Calculated properties

r2SCAN ΔSCF on r2SCAN+rVV10 geometries gives a surface Co atom (bonded to 9 Co, and to Ga of the adsorbate; level with the adsorbate-free surface's top heavy atom; one of 3 alike) beside reacted GaMe3 (split into CH3Ga (on Co) and 2 × CH3 (on Co)) on clean (0001) surface of cobalt (coverage 1.19 per nm²) (remark: its lab check passed, but had no case like this; its calibration, in a metal, may not carry over; other products may be lower; about the mean of a spin-split line) a Co 2p3/2 binding energy (referenced to the Fermi level, calibrated to one measured line) of 778.36 eV. RPBE ΔSCF on r2SCAN+rVV10 geometries predicts that a surface Co atom (bonded to 7 Si, and to Cl of the adsorbate; 0.5 Å below the adsorbate-free surface's top heavy atom) beside adsorbed atomic Cl on CoSi₂(111) without adsorbates, its outer trilayer consisting of one Co plane between two Si planes (coverage 0.91 per nm²) (remark: its lab check passed, but had no case like this; its calibration, in a metal, may not carry over) has a Co 2p3/2 binding energy (referenced to the Fermi level, calibrated to one measured line) of 778.27 eV.